r2SCAN meta-GGA run on Ac2SF4 (space group R-3m) finished: average Bader charge of Ac = 2.39 e, average Bader charge of S = -1.42 e, average Bader charge of F = -0.84 e
r2SCAN+rVV10 run on CsRb2SrBr5 (space group Immm) finished: average Bader charge of Cs = 0.89 e, average Bader charge of Rb = 0.86 e, average Bader charge of Sr = 1.55 e, average Bader charge of Br = -0.83 e
r2SCAN+rVV10 run on InGdI (space group P-3m1) finished: average Bader charge of Gd = 1.59 e, average Bader charge of In = -0.88 e, average Bader charge of I = -0.71 e
r2SCAN meta-GGA run on Cu3CaCs2F12 (space group R-3m) finished: average Bader charge of Cs = 0.95 e, average Bader charge of Ca = 1.69 e, average Bader charge of Cu = 1.68 e, average Bader charge of F = -0.72 e
r2SCAN meta-GGA run on In3PdK3O8 (space group R-3m) finished: average Bader charge of K = 0.84 e, average Bader charge of Pd = 1.42 e, average Bader charge of In = 1.89 e, average Bader charge of O = -1.20 e
r2SCAN meta-GGA run on Fe2Hf3Sc2 (space group C2/m) finished: average Bader charge of Sc = 1.32 e, average Bader charge of Hf = 0.52 e, average Bader charge of Fe = -2.11 e
r2SCAN meta-GGA run on In2Au4Ge (space group P-1) finished: average Bader charge of Au = -0.51 e, average Bader charge of In = 0.79 e, average Bader charge of Ge = 0.48 e
r2SCAN meta-GGA run on NaInTa(PO4)3 (space group R3c) finished: average Bader charge of Na = 0.91 e, average Bader charge of In = 2.19 e, average Bader charge of Ta = 3.15 e, average Bader charge of P = 3.91 e, average Bader charge of O = -1.50 e
r2SCAN meta-GGA run on GaPdYb (space group Pnma) finished: average Bader charge of Yb = 1.39 e, average Bader charge of Pd = -1.25 e, average Bader charge of Ga = -0.13 e
r2SCAN meta-GGA run on Au3SrSi (space group P4/nmm) finished: average Bader charge of Sr = 1.49 e, average Bader charge of Au = -0.75 e, average Bader charge of Si = 0.75 e
r2SCAN meta-GGA run on Ag4RhMg5 (space group P4/mmm) finished: average Bader charge of Mg = 1.56 e, average Bader charge of Rh = -1.98 e, average Bader charge of Ag = -1.45 e
r2SCAN meta-GGA run on Ca5Bi3O12 (space group P-62m) finished: average Bader charge of Ca = 1.60 e, average Bader charge of Bi = 2.39 e, average Bader charge of O = -1.27 e
r2SCAN meta-GGA run on VNaSe2 (space group R-3m) finished: average Bader charge of Na = 0.85 e, average Bader charge of V = 1.44 e, average Bader charge of Se = -1.14 e
r2SCAN+rVV10 run on CuBi2SbSe5 (space group Cmc2_1) finished: average Bader charge of Bi = 1.08 e, average Bader charge of Cu = 0.43 e, average Bader charge of Sb = 0.97 e, average Bader charge of Se = -0.71 e
r2SCAN+rVV10 run on Ba3SiO (space group C2/m) finished: average Bader charge of Ba = 1.03 e, average Bader charge of Si = -1.61 e, average Bader charge of O = -1.47 e
r2SCAN+rVV10 run on C28H12F4N4O2S2 (space group P-1) finished: average Bader charge of C = 0.30 e, average Bader charge of H = 0.08 e, average Bader charge of O = -1.15 e, average Bader charge of N = -1.22 e, average Bader charge of S = 0.28 e, average Bader charge of F = -0.67 e
r2SCAN+rVV10 run on W3Te2S4 (space group P3m1) finished: average Bader charge of W = 1.20 e, average Bader charge of Te = -0.30 e, average Bader charge of S = -0.75 e
r2SCAN meta-GGA run on ScAgGeS3 (space group Pnma) finished: average Bader charge of Ag = 0.39 e, average Bader charge of Sc = 1.85 e, average Bader charge of Ge = 0.84 e, average Bader charge of S = -1.02 e
r2SCAN+rVV10 run on C9H8N12O8 (space group P-1) finished: average Bader charge of C = 0.55 e, average Bader charge of H = 0.38 e, average Bader charge of O = -0.46 e, average Bader charge of N = -0.36 e
r2SCAN meta-GGA run on Al4ZnTa (space group Pmmm) finished: average Bader charge of Ta = -0.63 e, average Bader charge of Zn = -1.08 e, average Bader charge of Al = 0.43 e
r2SCAN+U run on MnSeO3 (space group Pnma) finished: average Bader charge of Mn = 1.58 e, average Bader charge of Se = 2.05 e, average Bader charge of O = -1.21 e
r2SCAN meta-GGA run on Pt4CaGe2 (space group P4_2/mnm) finished: average Bader charge of Ca = 1.45 e, average Bader charge of Pt = -0.61 e, average Bader charge of Ge = 0.50 e
r2SCAN meta-GGA run on Mg3YCa2 (space group P4/mmm) finished: average Bader charge of Ca = 1.20 e, average Bader charge of Y = 0.91 e, average Bader charge of Mg = -1.10 e
r2SCAN meta-GGA run on SnPd4Se8 (space group F-43m) finished: average Bader charge of Pd = 0.30 e, average Bader charge of Sn = 1.04 e, average Bader charge of Se = -0.28 e